DFT results

## potassium rhodium telluride KRhTe2 (R3m), (11-20) slab, t_film = 10.2 Å
LDA results
remark: doubtful: it includes the strain energy of another functional's geometry
surface energy γ: 0.69 J/m2

## MoPt2 (Immm), (001) surface, 12.4 Å film
r2SCAN results
average distance from each atom to its closest neighbor: 2.716 Å
z_max − z_min of the slab's atomic positions: 10.91 Å
shortest interatomic distance d_min: 2.694 Å

## cesium iron hydride Cs2FeH4 (I4/mmm)
PBEsol+SOC results
net magnetic moment μ: 0.29 μ_B/atom

## dialuminum tritelluride(010) surface (Cc), t_film = 12.7 Å
SevenNet-l3i5 (machine-learned potential) results
surface energy γ: 0.22 J/m2

## Bi5SbS2Te7 (Cm), free-standing 2D crystal, layer count 2
HSE06+D3(BJ) results
electron effective mass: 0.18 m_e

## barium bismuth tantalum oxide Ba2BiTaO6 (C2/m), Lu-on-Ba substitution (Lu_Ba), 1 out of 6
AM05 results
remark: doubtful: it includes the strain energy of another functional's geometry
ΔE_sub: 0.54 eV

## Mg5Pt2 intermetallic (C2/c), (001) slab, t_film = 11.2 Å
PBEsol results
work function: 3.93 eV

## B-ditantalum pentoxide (C2/c), Ag-on-Ta substitution (Ag_Ta), 1 out of 8
HSE06 results
ΔE_sub: 14.92 eV